Calculated properties

Q: What does ωB97X-D3(BJ) give for gaseous NbCl4(NHtBu)⁺ (doublet, cation of: (tert-butylamido)tetrachloroniobium) (remark: the ion is at best metastable)?
A: The shortest Nb-Cl distance (center to ligand) is 2.209 Å, the longest Nb-Cl distance (center to ligand) is 2.280 Å, the Nb-N distance is 2.139 Å, the smallest Cl-Nb-Cl angle is 97 degrees, the largest Cl-Nb-Cl angle is 154 degrees and the smallest Cl-Nb-N angle is 77 degrees.